{"formula": "RbK₂TeH", "sg": "P4/mmm", "case": "arsenic atom occupying a tellurium lattice site, sublattice concentration 1/8", "xc": "mBEEF", "net spin moment of the cell [μB]": 1, "largest spin moment on one atom [μB]": 0.332}
{"formula": "CaGe2As2", "sg": "R-3m", "case": "sheet, 3 layers", "xc": "rVV10", "ionization potential [eV]": 3.99}